Q: What does DFT (r2SCAN) give for CaAu₅Al in I4̄m2?
A: The nearest-neighbour bond length d(Au–Al) is 2.64 Å, the minimum Au–Au interatomic distance is 2.80 Å and the nearest-neighbour bond length d(Ca–Au) is 3.02 Å.

Task: estimate the r²SCAN+rVV10 result for Cs₃SnCl₇ in P4/mbm.
Answer: enthalpy of formation -1.93 eV per atom

Q: What does DFT (r2SCAN) give for LaZrSbO₆ in P3̄1c?
A: The Pugh ratio (K/G) is 2.45, the v_l is 6.09 km/s, the shear-wave speed c_s is 3.13 km/s, the mean acoustic wave velocity is 3.51 km/s, the Debye temperature θ_D is 428 K and the κ_ph,min is 1.2 W/(m K).

Task: estimate the r²SCAN+U+rVV10 result for ScVO2Br2 in Pmm2.
Answer: V_zz at the Sc nucleus -3.73 ×10²¹ V/m², quadrupole asymmetry parameter for scandium 0.39, abs(C_Q) for Sc 19.9 MHz, highest NQR transition frequency for Sc 4.19 MHz, V_zz at the V nucleus -6.30 ×10²¹ V/m² and quadrupole asymmetry parameter for vanadium 0.56

Q: What does DFT (r2SCAN) give for Heusler Co2FeSn in Fm-3m?
A: The calculated energy band gap is 0.00 eV.

Q: What does DFT (r2SCAN) give for Ti4GaC2Bi in P-6m2?
A: The resistivity–mean free path product along the worst axis is 74.2 ×10⁻¹⁶ Ω m².

Task: estimate the r²SCAN+rVV10 result for AgAlBr₃Cl in P1.
Answer: enthalpy of formation -1.10 eV per atom

Task: estimate the r²SCAN+rVV10 result for Tl3Y3HfS8 in R-3m.
Answer: valence-band separation E_v1 − E_v2 0.66 eV

Q: What does DFT (r2SCAN) give for ErCu₄Al₈ in I4/mmm?
A: The dip position in the reflection spectrum is 650 nm and the reflectivity at the dip wavelength is 63 %.

Q: What does DFT (r2SCAN) give for ScMg3In4 in I4/mmm?
A: The interband imaginary permittivity ε″ at 3 eV is 14 and the interband imaginary permittivity ε″ at 5 eV is 3.0.

Task: estimate the DFT (r2SCAN) result for HfRh₆Al₅ in Cmmm.
Answer: enthalpy of formation -1.12 eV per atom

Q: What does DFT (r2SCAN) give for LaPt₂Cu₃ in Cmmm?
A: The lanthanum 5d density of states at the Fermi energy per eV per lanthanum atom is 0.54, the lanthanum 4f density of states at the Fermi energy per eV per lanthanum atom is 0.056, the platinum 5d density of states at the Fermi energy per eV per platinum atom is 0.17 and the copper 3d density of states at the Fermi energy per eV per copper atom is 0.081.

Q: What does DFT (r2SCAN) give for Ti2AsN in R3m?
A: The interband imaginary permittivity ε″ at 0.5 eV is 70, the interband imaginary permittivity ε″ at 0.75 eV is 53, the interband imaginary permittivity ε″ at 1 eV is 40, the interband imaginary permittivity ε″ at 1.25 eV is 30, the interband imaginary permittivity ε″ at 1.5 eV is 26 and the interband imaginary permittivity ε″ at 2 eV is 21.

Task: estimate the DFT (r2SCAN) result for ZrCrAl₆ in P4/mmm.
Answer: real part ε_1 of the complex permittivity for 633 nm light 9.3 and imaginary relative permittivity (2nk) at 633 nm 24

Q: What does DFT (r2SCAN) give for CsCN₅ in P2₁/c?
A: The E_hull is 244 meV/atom, the cohesion energy is 4.58 eV per atom and the mass density is 3.11 g/cm³.

Task: estimate the DFT (r2SCAN) result for La₂Sn in Pnma.
Answer: occupation n_5p per Sn atom 2.9 and centroid of the occupied Sn 5p PDOS (E_F = 0) -1.74 eV

Task: estimate the hybrid DFT (HSE06) result for Nd₂SiO₅ (neodymium monosilicate) in P2₁/c (remark: 4f levels left out).
Answer: calculated energy band gap 6.37 eV

Q: What does DFT (r2SCAN) give for Hf₃Zn in Pm3̄m?
A: The real part ε_1 of the complex permittivity for 633 nm light is -8.2 and the imaginary relative permittivity (2nk) at 633 nm is 26.

Task: estimate the r²SCAN shifted to the HSE06 gap result for Ca₅UN₄ in C2/m.
Answer: refractive index at 589 nm in a direction 17° from the b axis 2.19, index of refraction at 32° to the a-axis for a wavelength of 589 nm 2.39 and refractive index at 589 nm at 41° to the c axis 3.03

Task: estimate the r²SCAN shifted to the HSE06 gap + SOC result for Y₂GeAt₂ in R3̄m.
Answer: calculated onset–gap separation (E_onset − E_gap) 0.82 eV, direct optical absorption onset E_onset at 10 μm⁻¹ 1.07 eV, α at 589 nm (direct transitions only) 23 per μm and limiting efficiency of a 0.5-micrometre-thick solar cell based on the direct absorption spectrum 0.6 %

Task: estimate the hybrid DFT (HSE06) result for CaNpF₆ in Fm3̄m.
Answer: calculated minimum direct band gap 4.26 eV

Q: What does DFT (r2SCAN) give for EuAg2 in Imma?
A: The bulk modulus B_0 is 52 GPa.

Q: What does DFT (r2SCAN) give for Hf₆PtAl₂ in P6̄2m?
A: The second-order elastic constant C11 is 221 GPa, the second-order elastic constant C12 is 96.3 GPa, the second-order elastic constant C13 is 81.8 GPa, the second-order elastic constant C33 is 212 GPa and the second-order elastic constant C44 is 81.3 GPa.

Q: What does DFT (r2SCAN) give for La₅YAg₆ in Cmmm?
A: The density of electronic states at ε_F is 0.77 per eV per atom.